First-principles data

Formula	Space group	Case	Functional	Remark	Magnetic moment per atom [μB/atom]
orthorhombic NiCoSc6	Pmmm, No. 47	-	PBEsol	-	0.07
cubic RuCr	Pm-3m, No. 221	-	PBEsol	-	0.89
tetragonal Y2HoO4I	P4/mmm, No. 123	-	r2SCAN	-	0.50
VZrS2Se2	P-3m1	at 1 GPa	LDA	-	0.14
FeAl	Pm-3m	-	r2SCAN	-	0.40
orthorhombic Pd2Fe5Mn	Pmmm, No. 47	-	BLYP	-	2.26
tetragonal V5Te4	I4/m, No. 87	6 GPa	PBEsol	-	0.00
tetragonal Co5Al4	I4/mmm, No. 139	-	r2SCAN	-	0.74
cubic VAu3NaTe4	P-43m, No. 215	-	LDA	-	0.11
tetragonal Zn4Cu3Mn	P4/mmm, No. 123	under biaxial strain of -0.75% in the (100) plane	PBEsol	-	0.33
cubic AlCo7	Fm-3m, No. 225	under biaxial strain of +1.6% in the (001) plane	r2SCAN	-	1.45
monoclinic SiMnSe4	C2/m, No. 12	under biaxial strain of -0.5% in the (100) plane	optB86b-vdW	-	0.47
monoclinic Mn7Pd3	C2/m, No. 12	fixed Pd3Ni7 cell	HSE03	-	2.82
EuCa2Sn4	Immm	-	r2SCAN	-	1.01
tetragonal Fe2USi2	I4/mmm, No. 139	under biaxial strain of +0.75% in the (001) plane	PBEsol+SOC	doubtful: the run may have ended in a false, metastable or unconverged electronic or spin state	0.00
rhombohedral BiRuNaSbO6	R3, No. 146	-	HSE06	-	0.10
tetragonal Mn2NdBaO6	P4/mmm, No. 123	-	r2SCAN	-	1.00
orthorhombic GaCoCu2Se4	Fmm2, No. 42	moments aligned ↑↑↓	vdW-DF2	-	0.09
Ta5VCoSb	Pmm2	-	r²SCAN+rVV10	-	0.32
tetragonal RuRh6Cr	P4/mmm, No. 123	-	MS-PBEl	-	0.31
NaDyO2	R-3m	-	PBEsol	-	1.25
tetragonal Al4Rh2Mn	P4/mmm, No. 123	-	BLYP	-	0.00
monoclinic Fe2K6O5	Cm, No. 8	uniaxial [001] strain of +1.6%	PBEsol+U	-	0.00
tetragonal Al2Fe5Cr	I4/mmm, No. 139	uniaxial [001] strain of +2.4%	LDA	-	0.41